We ran LAK with a full core hole on r²SCAN geometries on an O atom (of a hydroxyl; neighbours Ga at 1.88 Å (which has 4 O), Ga at 1.90 Å (4 O); H at 1.003 Å; 1.0 Å from the defect) at interstitial H (charge +1; as a hydroxyl; nearest metals Ga at 2.4 Å, Ga at 2.5 Å, Zn at 2.8 Å, Zn at 2.8 Å and Ga at 3.0 Å) in Ga-Zn-O in the amorphous phase (Ga:Zn at. ratio 1:1) (spectrum broadened by 1 eV, photon energies calibrated using the experimental ZnO peak) (remark: such values missed their lab check; a learned potential made the glass) and found that its X-ray absorption onset E_onset at the O K edge (0.25 Mb criterion) is 534.42 eV, its centroid energy of the O K-edge absorption spectrum between 528 and 548 eV is 539.75 eV and its O K-edge absorption peak energy (single peak) is 537.9 eV.
We ran LAK with a full core hole on r²SCAN geometries on an O atom (neighbours Zn at 1.86 Å (which has 4 O), Zn at 1.88 Å (4 O), Zn at 1.91 Å (4 O)) in Ga-Zn-O in the amorphous phase (Ga:Zn at. ratio 1:2) (sample 6, generated by quenching, no defect introduced, smeared by 1 eV, energy axis anchored to the peak position measured for ZnO) (remark: such values missed their lab check; a learned potential made the glass) and found that its X-ray absorption onset E_onset at the O K edge (0.25 Mb criterion) is 531.51 eV, its centroid energy of the O K-edge absorption spectrum between 528 and 548 eV is 538.54 eV and its O K-edge absorption peak energy (single peak) is 535.5 eV.
We ran LAK with a full core hole on r²SCAN geometries on an O atom (neighbours Ga at 1.83 Å (which has 4 O), Ga at 1.86 Å (4 O), In at 2.07 Å (5 O)) in In-Ga-O in the amorphous phase (In:Ga at. ratio 1:5) (sample 6, generated by quenching, no defect introduced, smeared by 1 eV, energy axis anchored to the peak position measured for ZnO) (remark: such values missed their lab check; a learned potential made the glass) and found that its X-ray absorption onset E_onset at the O K edge (0.25 Mb criterion) is 532.76 eV, its centroid energy of the O K-edge absorption spectrum between 528 and 548 eV is 538.68 eV, its O K-edge XANES peak energy (peak 1 of 3) is 534.8 eV, its energy of the 2nd of 3 maxima in the oxygen K-edge X-ray absorption spectrum is 540.3 eV and its O K-edge XAS peak energy E_peak (3rd of 3) is 544.1 eV.
When an O atom (neighbours In at 2.07 Å (which has 5 O), In at 2.16 Å (5 O), In at 2.19 Å (6 O)) in In-Zn-O in the amorphous phase (In:Zn at. ratio 1:2) (sample 6, generated by quenching, no defect introduced, smeared by 1 eV, energy axis anchored to the peak position measured for ZnO) is calculated with r²SCAN with half a core hole (remark: such values missed their lab check; a learned potential made the glass), the X-ray absorption onset E_onset at the O K edge (0.25 Mb criterion) is 530.76 eV, the centroid energy of the O K-edge absorption spectrum between 528 and 548 eV is 538.33 eV, the O K-edge XANES peak energy (peak 1 of 2) is 533.0 eV and the energy of the 2nd of 2 maxima in the oxygen K-edge X-ray absorption spectrum is 538.5 eV.
When an O atom (neighbours Ga at 1.84 Å (which has 4 O), Ga at 1.88 Å (5 O), Ga at 1.95 Å (6 O)) in Ga2O3 in the amorphous phase (sample 6, generated by quenching, no defect introduced, smeared by 1 eV, energy axis anchored to the peak position measured for ZnO) is calculated with LAK with a full core hole on r²SCAN geometries (remark: such values missed their lab check; a learned potential made the glass), the X-ray absorption onset E_onset at the O K edge (0.25 Mb criterion) is 533.03 eV, the centroid energy of the O K-edge absorption spectrum between 528 and 548 eV is 538.94 eV, the O K-edge XANES peak energy (peak 1 of 3) is 535.1 eV, the energy of the 2nd of 3 maxima in the oxygen K-edge X-ray absorption spectrum is 536.8 eV and the O K-edge XAS peak energy E_peak (3rd of 3) is 538.1 eV.
When an O atom (of a hydroxyl; neighbours In at 2.24 Å (which has 6 O), In at 2.28 Å (5 O), In at 2.33 Å (6 O); H at 1.004 Å; 1.0 Å from the defect) at interstitial H (charge +1; as a hydroxyl; nearest metals In at 2.6 Å, In at 2.6 Å, In at 2.6 Å, In at 2.8 Å and In at 3.2 Å) in In-Ga-O in the amorphous phase (In:Ga at. ratio 3:1) (spectrum broadened by 1 eV, photon energies calibrated using the experimental ZnO peak) is calculated with r²SCAN with half a core hole (remark: such values missed their lab check; a learned potential made the glass; includes a lasting rearrangement of the glass), the X-ray absorption onset E_onset at the O K edge (0.25 Mb criterion) is 532.78 eV, the centroid energy of the O K-edge absorption spectrum between 528 and 548 eV is 539.91 eV, the O K-edge XANES peak energy (peak 1 of 3) is 534.0 eV, the energy of the 2nd of 3 maxima in the oxygen K-edge X-ray absorption spectrum is 540.1 eV and the O K-edge XAS peak energy E_peak (3rd of 3) is 541.6 eV.
We ran LAK with a full core hole on r²SCAN geometries on an O atom (neighbours Zn at 1.92 Å (which has 4 O), In at 2.06 Å (5 O), In at 2.18 Å (5 O), In at 2.59 Å (4 O); 3.6 Å from the defect) at an O vacancy (charge 0; the missing O was bonded to 2 In, 1 Ga and 1 Zn; nearest metals In at 1.7 Å, In at 1.9 Å, Zn at 2.6 Å, Ga at 3.2 Å and Ga at 3.3 Å) in amorphous In-Ga-Zn oxide (In:Ga:Zn = 5:1:3) (1 eV broadening, energy scale calibrated to ZnO's measured peak) (remark: such values missed their lab check; a learned potential made the glass) and found that its X-ray absorption onset E_onset at the O K edge (0.25 Mb criterion) is 530.83 eV, its centroid energy of the O K-edge absorption spectrum between 528 and 548 eV is 538.47 eV, its O K-edge XANES peak energy (peak 1 of 4) is 534.0 eV, its energy of the 2nd of 4 maxima in the oxygen K-edge X-ray absorption spectrum is 537.7 eV, its O K-edge XAS peak energy E_peak (3rd of 4) is 540.6 eV and its X-ray absorption peak energy E_p (O K edge, 4th of 4 peaks) is 545.3 eV.
We ran r²SCAN with half a core hole on an O atom (neighbours Ga at 1.81 Å (which has 4 O), In at 2.12 Å (6 O), In at 2.15 Å (6 O); 1.58 Å from the defect) at an O vacancy (charge +2; the missing O was bonded to 3 In and 1 Ga; nearest metals In at 2.0 Å, Ga at 2.2 Å, In at 2.4 Å, In at 2.8 Å and Zn at 3.5 Å) in amorphous InGaZnO4 with a low mass density of 4.75 g cm⁻³ (spectrum broadened by 1 eV, photon energies calibrated using the experimental ZnO peak) (remark: such values missed their lab check; a learned potential made the glass) and found that its X-ray absorption onset E_onset at the O K edge (0.25 Mb criterion) is 531.50 eV, its centroid energy of the O K-edge absorption spectrum between 528 and 548 eV is 538.93 eV, its O K-edge XANES peak energy (peak 1 of 2) is 533.5 eV and its energy of the 2nd of 2 maxima in the oxygen K-edge X-ray absorption spectrum is 540.3 eV.
We ran r²SCAN with a full core hole on an O atom (of a hydroxyl; neighbours Zn at 2.07 Å (which has 4 O), In at 2.22 Å (6 O), In at 2.35 Å (6 O); H at 0.974 Å; 0.97 Å from the defect) at interstitial H (charge +1; as a hydroxyl; nearest metals Zn at 2.4 Å, In at 2.5 Å, Zn at 2.5 Å, In at 2.6 Å and Zn at 3.0 Å) in In-Zn-O in the amorphous phase (In:Zn at. ratio 1:3) (spectrum broadened by 1 eV, photon energies calibrated using the experimental ZnO peak) (remark: such values missed their lab check; a learned potential made the glass) and found that its X-ray absorption onset E_onset at the O K edge (0.25 Mb criterion) is 533.49 eV, its centroid energy of the O K-edge absorption spectrum between 528 and 548 eV is 539.02 eV, its O K-edge XANES peak energy (peak 1 of 3) is 535.5 eV, its energy of the 2nd of 3 maxima in the oxygen K-edge X-ray absorption spectrum is 538.7 eV and its O K-edge XAS peak energy E_peak (3rd of 3) is 544.1 eV.
We ran r²SCAN with a full core hole on an O atom (neighbours Ga at 2.01 Å (which has 4 O), Ga at 2.01 Å (4 O), Zn at 2.06 Å (4 O), Zn at 2.14 Å (4 O); 2.21 Å from the defect) at an O vacancy (charge +2; the missing O was bonded to 1 In, 1 Ga and 2 Zn; nearest metals Zn at 2.1 Å, Zn at 2.2 Å, In at 2.4 Å, Ga at 2.5 Å and In at 3.0 Å) in amorphous mixed oxide of indium, gallium and zinc in the atomic proportions 2:1:3 (spectrum broadened by 1 eV, photon energies calibrated using the experimental ZnO peak) (remark: such values missed their lab check; a learned potential made the glass) and found that its X-ray absorption onset E_onset at the O K edge (0.25 Mb criterion) is 532.76 eV, its centroid energy of the O K-edge absorption spectrum between 528 and 548 eV is 538.02 eV and its O K-edge absorption peak energy (single peak) is 535.1 eV.
We ran LAK with a full core hole on r²SCAN geometries on an O atom (neighbours Zn at 1.93 Å (which has 4 O), Zn at 2.12 Å (4 O), In at 2.12 Å (5 O), In at 2.24 Å (6 O)) in In-Zn-O in the amorphous phase (In:Zn at. ratio 2:1) (sample 6, generated by quenching, no defect introduced, smeared by 1 eV, energy axis anchored to the peak position measured for ZnO) (remark: such values missed their lab check; a learned potential made the glass) and found that its X-ray absorption onset E_onset at the O K edge (0.25 Mb criterion) is 531.66 eV, its centroid energy of the O K-edge absorption spectrum between 528 and 548 eV is 538.40 eV, its O K-edge XANES peak energy (peak 1 of 2) is 533.8 eV and its energy of the 2nd of 2 maxima in the oxygen K-edge X-ray absorption spectrum is 536.8 eV.
We ran r²SCAN with half a core hole on an O atom (neighbours Ga at 1.79 Å (which has 4 O), Zn at 1.93 Å (4 O), Zn at 1.95 Å (5 O)) in amorphous In-Ga-Zn oxide (In:Ga:Zn = 1:4:1) (defect-free, quenched sample 7, 1 eV broadening, energy scale calibrated to ZnO's measured peak) (remark: such values missed their lab check; a learned potential made the glass) and found that its X-ray absorption onset E_onset at the O K edge (0.25 Mb criterion) is 532.29 eV, its centroid energy of the O K-edge absorption spectrum between 528 and 548 eV is 539.33 eV, its O K-edge XANES peak energy (peak 1 of 4) is 536.8 eV, its energy of the 2nd of 4 maxima in the oxygen K-edge X-ray absorption spectrum is 539.0 eV, its O K-edge XAS peak energy E_peak (3rd of 4) is 541.9 eV and its X-ray absorption peak energy E_p (O K edge, 4th of 4 peaks) is 545.1 eV.
When an O atom (neighbours Ga at 1.86 Å (which has 4 O), In at 2.25 Å (5 O), In at 2.35 Å (6 O), In at 2.41 Å (6 O); 2.4 Å from the defect) at an O vacancy (charge 0; the missing O was bonded to 1 In and 2 Ga; nearest metals Ga at 1.7 Å, Ga at 2.0 Å, In at 2.4 Å, In at 2.9 Å and Ga at 3.7 Å) in amorphous In-Ga oxide (In:Ga = 2:1) (1 eV broadening, energy scale calibrated to ZnO's measured peak) is calculated with LAK with a full core hole on r²SCAN geometries (remark: such values missed their lab check; a learned potential made the glass; it may ionize in a larger cell), the X-ray absorption onset E_onset at the O K edge (0.25 Mb criterion) is 531.12 eV, the centroid energy of the O K-edge absorption spectrum between 528 and 548 eV is 538.41 eV, the O K-edge XANES peak energy (peak 1 of 3) is 532.9 eV, the energy of the 2nd of 3 maxima in the oxygen K-edge X-ray absorption spectrum is 540.0 eV and the O K-edge XAS peak energy E_peak (3rd of 3) is 547.2 eV.
We ran r²SCAN with half a core hole on an O atom (neighbours Ga at 1.82 Å (which has 4 O), Ga at 1.96 Å (5 O), In at 2.09 Å (5 O)) in amorphous In-Ga-Zn oxide (In:Ga:Zn = 4:2:3) (defect-free, quenched sample 5, 1 eV broadening, energy scale calibrated to ZnO's measured peak) (remark: such values missed their lab check; a learned potential made the glass) and found that its X-ray absorption onset E_onset at the O K edge (0.25 Mb criterion) is 532.22 eV, its centroid energy of the O K-edge absorption spectrum between 528 and 548 eV is 538.84 eV, its O K-edge XANES peak energy (peak 1 of 2) is 535.5 eV and its energy of the 2nd of 2 maxima in the oxygen K-edge X-ray absorption spectrum is 538.5 eV.
When an O atom (of a hydroxyl; neighbours Ga at 1.95 Å (which has 4 O), Zn at 2.00 Å (5 O), Zn at 2.22 Å (4 O); H at 1.003 Å; 1.0 Å from the defect) at interstitial H (charge +1; as a hydroxyl; nearest metals Ga at 2.3 Å, Zn at 2.4 Å, Zn at 2.5 Å, Zn at 2.7 Å and Ga at 2.9 Å) in amorphous mixed oxide of indium, gallium and zinc in the atomic proportions 1:3:2 (spectrum broadened by 1 eV, photon energies calibrated using the experimental ZnO peak) is calculated with r²SCAN with half a core hole (remark: such values missed their lab check; a learned potential made the glass; includes a lasting rearrangement of the glass), the X-ray absorption onset E_onset at the O K edge (0.25 Mb criterion) is 534.23 eV, the centroid energy of the O K-edge absorption spectrum between 528 and 548 eV is 540.50 eV, the O K-edge XANES peak energy (peak 1 of 3) is 536.4 eV, the energy of the 2nd of 3 maxima in the oxygen K-edge X-ray absorption spectrum is 541.1 eV and the O K-edge XAS peak energy E_peak (3rd of 3) is 546.4 eV.
We ran r²SCAN with a full core hole on an O atom (of a hydroxyl; neighbours Zn at 2.04 Å (which has 4 O), Zn at 2.22 Å (5 O), In at 2.52 Å (6 O); H at 0.970 Å; 0.97 Å from the defect) at interstitial H (charge +1; as a hydroxyl; nearest metals Zn at 2.4 Å, Ga at 2.6 Å, Zn at 2.6 Å, Zn at 2.7 Å and In at 2.8 Å) in amorphous mixed oxide of indium, gallium and zinc in the atomic proportions 5:1:6 (spectrum broadened by 1 eV, photon energies calibrated using the experimental ZnO peak) (remark: such values missed their lab check; a learned potential made the glass) and found that its X-ray absorption onset E_onset at the O K edge (0.25 Mb criterion) is 533.24 eV, its centroid energy of the O K-edge absorption spectrum between 528 and 548 eV is 538.64 eV, its O K-edge XANES peak energy (peak 1 of 2) is 535.5 eV and its energy of the 2nd of 2 maxima in the oxygen K-edge X-ray absorption spectrum is 541.1 eV.